DFT results

RhScGe in Pnma, (010) facet, 8.2 Å film
functional: HSE
theoretical band gap: 0.00 eV

Cu2GeS3 in Imm2
functional: HSE
density of states within about 0.4 eV of the Fermi level: 0.011 states/eV per atom

NiSnBi, (11-20) film, about 8 Å thick (on the ordered crystal's own axes)
functional: GGA-PBEsol
lattice constant a: 7.350 Å
lattice constant b: 8.962 Å
mean distance to the nearest neighbour: 2.566 Å
height between the outermost atoms: 6.551 Å

delafossite GaCuO2 in R-3m, Na at the Ga position, 25% Na
functional: CAM-B3LYP
theoretical gap between filled and empty levels: 1.831 eV
net spin moment of the cell: 2 μB
largest spin moment on one atom: 0.496 μB

GaAu in Pnma, (110) facet, 4.7 Å film
functional: r²SCAN
density of states within about 0.2 eV of the Fermi level: 0.381 states/eV per atom

Ti3InN in Cmmm, As substituting for N, 1 in 6
functional: WC
density of states within about 0.4 eV of the Fermi level: 0.709 states/eV per atom

Ba2CaS3 in Immm
functional: HSE
lattice constant a: 4.338 Å
lattice constant b: 6.237 Å
lattice constant c: 13.15 Å
density: 3.837 g/cm³
mean distance to the nearest neighbour: 3.014 Å
shortest distance between two atoms: 2.937 Å

HfZrCu6 in R-3, (11-20) surface, 3.7 Å film
functional: HSE
remark: doubtful: it includes the strain energy of another functional's geometry
surface energy: 1.84 J/m2

ZrVGe in I4/mmm, (001) surface, 21.6 Å film
functional: r²SCAN
mean distance to the nearest neighbour: 2.651 Å
distance between the film's outermost nuclei: 19.13 Å
shortest distance between two atoms: 2.615 Å

AlFe3Sc2 in P63/mmc
functional: GGA-PBEsol
remark: without LO-TO splitting
highest zone-center phonon: 381 cm-1

Be4SO3 in Imma
functional: r²SCAN
electron effective mass: 0.55 m_e

Ta2O5 in Pbam, neutral O monovacancy (site 3 of 3), 28-atom cell, O-rich
functional: DFT-LDA
remark: doubtful: it includes the strain energy of another functional's geometry
formation energy: 6.80 eV

CoSeS in P3m1, sheet, 3 layers
functional: r²SCAN
density of states within about 0.2 eV of the Fermi level: 0.591 states/eV per atom

AlNi5 in P-62m, Hg at the Al position, 1 in 6
functional: r²SCAN
density of states within about 0.4 eV of the Fermi level: 1.066 states/eV per atom
spin polarisation near the Fermi level: -59.58 %
largest spin moment on one atom: 0.610 μB

CdCa2AsSb in Cmc21
functional: HSE
theoretical widest gap near the Fermi level: 1.324 eV
theoretical gap between filled and empty levels: 1.324 eV

clinopyroxene MgGeO3 in C2/c, S at the O position (site 2 of 3), 1 in 24
functional: GGA-PBEsol
substitution energy: 3.53 eV

Ru4YP2 in P42/mnm
functional: r²SCAN
lattice constant a: 7.441 Å
lattice constant c: 3.762 Å
density: 8.852 g/cm³
mean distance to the nearest neighbour: 2.441 Å
shortest distance between two atoms: 2.366 Å

K5H3F2 in C2/m, (010) facet, 5.8 Å film
functional: r²SCAN
electron affinity: 0.47 eV

Al2GaAsSb2 in Cm
functional: HSEsol
theoretical smallest direct gap: 1.547 eV

Ru4Sc3Si in P4/mmm, neutral Sc monovacancy (14-fold site), 32-atom cell
functional: r²SCAN
mean outward shift of the defect site's first shell of neighbours: -0.036 Å
largest shift of a host atom: 0.094 Å

Cu3Ni in I4/mmm, (100) facet, 7.1 Å film
functional: r²SCAN
work function: 4.65 eV

InAt3 in C2/m, two-dimensional (2D) nanosheet, 2 layers
functional: PET-MAD-S 1.6+D3(BJ) (machine-learned potential)
cleavage energy: 0.31 J/m2

Ag3ScCa2 in P4/mmm, neutral Sc self-interstitial, 24-atom cell
functional: HISS
density of states within about 0.4 eV of the Fermi level: 0.529 states/eV per atom

ordered PtGe0.5Sn0.5 in Pmmn, (001) facet, 13.7 Å film
functional: r²SCAN
mean distance to the nearest neighbour: 2.581 Å
distance between the film's outermost nuclei: 12.45 Å
shortest distance between two atoms: 2.489 Å